Calculated properties

According to RPBE at r2SCAN's lattice, F replacing C paired with a Si vacancy in 4H-SiC (4H polytype, charge -2, C1 but nearly Cs symmetry, atom: the defect's F, with 1 Si as neighbours) has an Einstein frequency along the stiffest axis (all other atoms fixed) of 570 cm^-1.